Computed values

Compound, Space group, Case, Method, Remark, Formation energy [eV]
tetragonal Mg2NiGa8, "P4/mmm, tetragonal", "neutral gallium vacancy (VGa) (site 1 of 3), 33-site supercell, all Δμ = 0 relative to the elemental phases", PET-OMat-S (machine-learned potential), -, 0.16
rhombohedral TiBi2FeO6, "R3, rhombohedral", "neutral oxygen vacancy (VO) (4-fold site), 30-site supercell, all Δμ = 0 relative to the elemental phases", PBEsol, -, 3.65
orthorhombic Fe3Co3Ga2, "Pmmm, orthorhombic", "neutral cobalt-on-gallium antisite (CoGa), 32-site supercell, all Δμ = 0 relative to the elemental phases", PET-OMat-S (machine-learned potential), -, 0.66
tetragonal TaPd9Ga2, "P4/mmm, tetragonal", "neutral tantalum vacancy (VTa), 48-site supercell, all Δμ = 0 relative to the elemental phases", r2SCAN, doubtful, 3.31
trigonal CdHg2Te3, "P3m1, trigonal", "neutral lithium interstitial (Li_{i}), 36-site supercell, all Δμ = 0 relative to the elemental phases", MACE-MPA-0 (machine-learned potential), -, -0.65
trigonal SnGe10Si, "P3m1, trigonal", "neutral silicon vacancy (VSi), 48-site supercell, all Δμ = 0 relative to the elemental phases", r2SCAN, doubtful: a label or description may not fit the structure that was computed, 2.29
hexagonal LaTa6Sn6, "P6/mmm, hexagonal", "neutral lanthanum interstitial (La_{i}), 26-site supercell, all Δμ = 0 relative to the elemental phases", HSE06, doubtful: it includes the strain energy of another functional's geometry, 2.62
RuIr7, Fm-3m, "neutral Ru-on-Ir antisite (next to 12 Ir), 32-atom cell, Ir-rich", optB86b-vdW, doubtful: it includes the strain energy of another functional's geometry, -0.12
KGa3, F222, "neutral K vacancy (16-fold site), 24-atom cell, K-rich", TPSS, doubtful: it includes the strain energy of another functional's geometry, 0.74
tetragonal Cs2CuAuCl2Br4, "I4/mmm, tetragonal", "neutral bromine vacancy (VBr), 30-site supercell, all Δμ = 0 relative to the elemental phases", HSE06, doubtful: it includes the strain energy of another functional's geometry, 0.75
trigonal SnPt2SSe5, "P3m1, trigonal", "neutral platinum vacancy (VPt) (next to 3 S and 3 Se), 36-site supercell, all Δμ = 0 relative to the elemental phases", r2SCAN+D3(BJ), -, 4.56
TiSi3O8, C2, "neutral Si vacancy (site 1 of 2), 24-atom cell, from the pure elements", SevenNet-0 (machine-learned potential), -, 14.80
trigonal Au3CuSn4, "P-3m1, trigonal", "neutral gold vacancy (VAu) (site 3 of 4), 48-site supercell, all Δμ = 0 relative to the elemental phases", HSE06, doubtful: it includes the strain energy of another functional's geometry, 0.81
tetragonal Ru2CoAl3, "P4/mmm, tetragonal", "neutral aluminum vacancy (VAl) (8-fold site), 24-site supercell, all Δμ = 0 relative to the elemental phases", HSE06, doubtful: it includes the strain energy of another functional's geometry, 5.51
β-UNiO4, -, "neutral oxygen vacancy (VO) (next to 2 Ni and 1 U), 24-site supercell, all Δμ = 0 relative to the elemental phases", r2SCAN, doubtful, 3.17
trigonal Hg2NbF6, "P-31m, trigonal", "neutral fluorine vacancy (VF), 27-site supercell, all Δμ = 0 relative to the elemental phases", r2SCAN+SOC, doubtful: it includes the strain energy of another functional's geometry, 2.73
tetragonal Sc3As2Te, "I4/mmm, tetragonal", "neutral tellurium-on-arsenic antisite (TeAs), 30-site supercell, all Δμ = 0 relative to the elemental phases", PBEsol, -, 0.23
cubic NpS, "Fm-3m, cubic", "neutral sulfur interstitial (S_{i}), S-rich environment, 32 atoms per supercell", PBEsol, doubtful, 1.46
Zr2Ir3PtSi4, P-4m2, "neutral Ir vacancy (5-fold site), 40-atom cell, from the pure elements", vdW-DF2, doubtful: it includes the strain energy of another functional's geometry, 0.88
hexagonal SrFe12O19, "P6_3/mmc, hexagonal", "neutral iron vacancy (VFe) (site 1 of 5), 64-site supercell, all Δμ = 0 relative to the elemental phases", r2SCAN, doubtful, 3.78
monoclinic MgCd2ZnSe4, "Pm, monoclinic", "neutral hydrogen interstitial (H_{i}), 32-site supercell, all Δμ = 0 relative to the elemental phases", BEEF-vdW, doubtful: it includes the strain energy of another functional's geometry, 2.00
rhombohedral MgCd2Zn2Se5, "R3m, rhombohedral", "neutral selenium interstitial (Se_{i}), 40-site supercell, all Δμ = 0 relative to the elemental phases", PBEsol+D3(BJ), doubtful: it includes the strain energy of another functional's geometry, 1.06
tetragonal MgSc2Ge2, "P4/mbm, tetragonal", "neutral carbon interstitial (C_{i}), 30-site supercell, all Δμ = 0 relative to the elemental phases", LDA, doubtful: it includes the strain energy of another functional's geometry, 0.40
monoclinic RbK3Au2P2, "Pm, monoclinic", "neutral gold-on-rubidium antisite (AuRb), 32-site supercell, all Δμ = 0 relative to the elemental phases", r2SCAN+D3(BJ), -, 0.85